DFT results

Q: What does DFT-r2SCAN give for GaAl5N5P [P3m1] (+1% biaxial strain in the (0001) plane)?
A: The electronic DOS in a window of about ±0.4 eV centered on the Fermi energy is 0.061 states/eV per atom, the elastic strain energy is 1.433 meV atom⁻¹ and the mean in-plane normal stress in the tension-positive convention is 2.615 GPa.

Task: estimate the HISS result for HfZrV10 [No. 12].
Answer: electronic DOS in a window of about ±0.4 eV centered on the Fermi energy 1.029 states/eV per atom

Q: What does WC give for YAgSn [No. 187]?
A: The electronic DOS in a window of about ±0.4 eV centered on the Fermi energy is 0.356 states/eV per atom.

Task: estimate the DFT-PBEsol result for Sr3Ca3Pt3Ag2Au [No. 5].
Answer: electronic DOS in a window of about ±0.4 eV centered on the Fermi energy 0.408 states/eV per atom, Voigt–Reuss–Hill shear modulus 22.35 GPa, Young's modulus E in the Hill approximation 58.45 GPa, frequency of the highest optical mode at Γ in the computed cell 184.8 cm^-1, enthalpy of mixing ΔH_mix from the Amm2 end members SrCaPtAu and SrCaPtAg -0.996 meV atom⁻¹ and VRH Poisson's ratio 0.308

Task: estimate the HISS result for Zr5TiSn2 [No. 139].
Answer: electronic DOS in a window of about ±0.4 eV centered on the Fermi energy 0.810 states/eV per atom

Task: estimate the DFT (LDA) result for BaCa4Cd [No. 123].
Answer: electronic DOS in a window of about ±0.4 eV centered on the Fermi energy 1.225 states/eV per atom

Task: estimate the HSE12s result for CaCu2In [No. 51].
Answer: electronic DOS in a window of about ±0.4 eV centered on the Fermi energy 0.332 states/eV per atom

Q: What does vdW-DF3-opt2 give for body-centered cubic vanadium?
A: The electronic DOS in a window of about ±0.4 eV centered on the Fermi energy is 1.656 states/eV per atom.

Q: What does AM05 give for La5YAu4Cd2 [No. 107] (lattice parameters set to La5YAu4Zn2 values)?
A: The electronic DOS in a window of about ±0.4 eV centered on the Fermi energy is 0.923 states/eV per atom.

Task: estimate the DFT-HSE06 result for Hf3ZrTi2Au3Cu3 [No. 35] (uniaxial strain ε = +1.2% along [001]).
Answer: electronic DOS in a window of about ±0.4 eV centered on the Fermi energy 0.429 states/eV per atom, elastic strain energy 0.942 meV atom⁻¹ and uniaxial stress (+ tensile, − compressive) 1.392 GPa

Q: What does r2SCAN+D3(BJ) give for CuAgGe4P6 [Cm]?
A: The electronic DOS in a window of about ±0.4 eV centered on the Fermi energy is 0.104 states/eV per atom.

Task: estimate the DFT-PBEsol result for CaLa2InO [P4/mmm].
Answer: electronic DOS in a window of about ±0.4 eV centered on the Fermi energy 0.569 states/eV per atom